Calculated properties

Within HSE06 hybrid DFT, the Zn_{Si}-V_{Si} associate in c-Si (charge -2, spin 1, about C3v symmetry, nucleus: Si with 4 Si at 2.36 to 2.37 Å, 3.98 Å from the atom with the most spin, mean of 6 alike) is found to have a net spin on the atom (in its Voronoi cell) of 0.029 electrons, a net s spin on the atom (in its PAW sphere) of 0.003 electrons, a net p spin on the atom (in its PAW sphere) of 0.011 electrons and a net d spin on the atom (in its PAW sphere) of 0.001 electrons.
Within r2SCAN on HSE06 geometries, the C_{N}-C_{N} associate in beta-Si₃N₄ (charge -1, spin 1/2, on the N site with 3 Si at a mean 1.73 Å and the N site with 3 Si at a mean 1.73 Å, about C3h symmetry, nucleus: Si with 4 N at 1.73 to 1.74 Å, 4.35 Å from the atom with the most spin, mean of 6 alike) (remark: this charge is never the stable one) is found to have a net spin on the atom (in its Voronoi cell) of 0.001 electrons.
The N_{C}-O_{C} associate in 4H-SiC (4H polytype, charge 0, spin 1/2, on the hexagonal site of C and the quasi-cubic site of C, about Cs symmetry, nucleus: Si with 3 C at 1.86 to 2.00 Å and 1 Si at 2.47 Å, 2.47 Å from the atom with the most spin) was studied in DD-PBE0 on HSE06 geometries (remark: this charge is never the stable one), where its net spin on the atom (in its Voronoi cell) equals 0.017 electrons.
Within r2SCAN on HSE06 geometries, the C_{Si}-V_{Si} associate in alpha-quartz SiO₂ (charge -3, spin 1/2, about C1 symmetry, nucleus: C with 3 O at 1.20 to 1.35 Å, part of the defect, 6.07 Å from the atom with the most spin) (remark: HSE06, which gave the structure, may spread the hole too far) is found to have a net spin on the atom (in its Voronoi cell) of 0.000 electrons.
The point defect C_{O} in ferroelectric orthorhombic HfO₂ (charge +3, spin 1/2, on the O site with 4 Hf at a mean 2.18 Å, about C1 symmetry, nucleus: Hf with 7 O at 2.02 to 2.28 Å, 3.21 Å from the atom with the most spin) was studied in PBEsol on HSE06 geometries (remark: the electron may be partly the host's own), where its net spin on the atom (in its Voronoi cell) equals 0.014 electrons.